Simulation summary

Q: What does LDA give for Zn3Cd3S2Se4 (P3m1)?
A: The volume is 23.5 A^3/atom.

Q: What does HISS give for Pb5SrSi2Cl4 (C2/m)?
A: The volume is 31.4 A^3/atom.

Task: estimate the SevenNet-l3i5 (machine-learned potential) result for Sn2Pb2HgTe5 (Imm2).
Answer: volume 33.2 A^3/atom

Q: What does SOGGA give for Ga2In3AsSb4 (R3m) (uniaxial strain ε = -0.75% along [0001])?
A: The volume is 30.4 A^3/atom.

Task: estimate the r2SCAN+rVV10 result for AuNiTe (F-43m).
Answer: volume 18.8 A^3/atom

Task: estimate the r²SCAN result for AlIn5As3P3 (P3m1).
Answer: volume 26.1 A^3/atom

Q: What does r²SCAN give for AlInNi2Pt2Ti2 (P-4m2) (uniaxial strain ε = -1% along [001])?
A: The volume is 14.6 A^3/atom.

Q: What does MACE-MPA-0 (machine-learned potential) give for Sn4Si3C (P3m1) ((0001)-plane biaxial strain: +2.25%)?
A: The volume is 25.5 A^3/atom.

Task: estimate the PBEsol result for Nb2TaAsP2 (Imm2).
Answer: volume 16.0 A^3/atom

Task: estimate the r²SCAN result for TiTaGe (Fmmm).
Answer: volume 16.4 A^3/atom

Task: estimate the PBEsol result for RuMn4Ta (F-43m) ((111)-plane biaxial strain: -2%).
Answer: volume 11.7 A^3/atom

Q: What does SevenNet-l3i5 (machine-learned potential) give for RhSrKF6 (P312) ((11-20)-plane biaxial strain: +0.5%)?
A: The volume is 17.3 A^3/atom.

Task: estimate the PBEsol result for GaBAs2 (R3m) (-0.5% biaxial strain in the (10-10) plane).
Answer: volume 17.9 A^3/atom

Task: estimate the r²SCAN result for La3ZnN (P4/mmm).
Answer: volume 24.5 A^3/atom

Task: estimate the OFR2 result for Al5P2As3 (Imm2).
Answer: volume 21.7 A^3/atom

Q: What does LDA give for Ga4NbZr (F-43m)?
A: The volume is 15.5 A^3/atom.